First-principles data

1. wurtzite GaN [P63mc], Be on Ga's site next to P on N's site, charge -1: r2SCAN 2-atom average of the Ga net atomic charge (Bader) at 3.6 Å from the defect center 1.61 e, 2-atom average of the Ga net atomic charge (Bader) at 3.8 Å from the defect center 1.60 e
2. zinc-blende GaP [F-43m], N on P's site next to Te on P's site, charge +1: r2SCAN Bader charge on a single Ga atom at 1.4 Å from the defect centre 0.95 e, 2-atom average of the Ga net atomic charge (Bader) at 2.8 Å from the defect center 0.97 e, 2-atom average of the Ga net atomic charge (Bader) at 3.3 Å from the defect center 0.75 e, Bader charge on a single Ga atom at 3.8 Å from the defect centre 0.96 e, 2-atom average of the P net atomic charge (Bader) at 4.2 Å from the defect center -0.80 e, Bader charge on a single Ga atom at 4.4 Å from the defect centre 0.76 e
3. cobalt silicide CoSi$_2$ [Fm$\bar{3}$m], one excess Ga atom, having taken the site of one Co, which it pushed off: r2SCAN QTAIM atomic charge q(Ga) -0.29 e, atomic magnetic moment of gallium 0 μ_B, relaxation volume 13.2 Å3, minimum Ga-Co distance 2.44 Å, minimum Ga-Si distance 2.46 Å